Simulation summary

monoclinic SrCaY2Au4Zn4 in C2/m, #12, (001) plane strained biaxially by +2.4% by LDA (remark: doubtful: the average over energy may be far from the value at the Fermi level itself, and can even change the other way) → density of states within about 0.4 eV of the Fermi energy 0.624 states/eV per atom
orthorhombic BiSb3S4O4 in Amm2, #38 by PBEsol → density of states within about 0.4 eV of the Fermi energy 0.104 states/eV per atom, maximum phonon frequency at Γ (simulation cell) 511.5 cm^-1
tetragonal Hf3Sc3Ru4Ga2 in I4/mmm, #139 by r2SCAN+D3(BJ) → density of states within about 0.4 eV of the Fermi energy 0.277 states/eV per atom, mixing energy relative to Sc3Ru2Ga and Hf3Ru2Ga in the P4/mmm structure -63.25 meV/atom
monoclinic BaSr2Au3O6 in C2/m, #12 by HSE03 (remark: doubtful: the run may have ended in a false, metastable or unconverged electronic or spin state) → density of states within about 0.4 eV of the Fermi energy 0.855 states/eV per atom, mixing energy relative to BaAuO2 and SrAuO2 in the R-3m structure -3.741 meV/atom
VW2N3 in P-62c by vdW-DF-cx → density of states within about 0.4 eV of the Fermi energy 0.525 states/eV per atom
tetragonal KTiF2Br2 in P4/mmm, #123 by MS-PBEl → density of states within about 0.4 eV of the Fermi energy 0.352 states/eV per atom, spin polarization near the Fermi level 99.97 %, largest local spin magnetic moment μ_spin 0.920 μ_B
Rh3Pt3Au2Zn4 in I4/mmm, -2.4% uniaxial strain along [001] by r2SCAN-L → density of states within about 0.4 eV of the Fermi energy 0.673 states/eV per atom
CrWMo2Pt8 in I4/mmm by HSE06 → density of states within about 0.4 eV of the Fermi energy 0.523 states/eV per atom, spin polarization near the Fermi level 8.07 %, largest local spin magnetic moment μ_spin 2.865 μ_B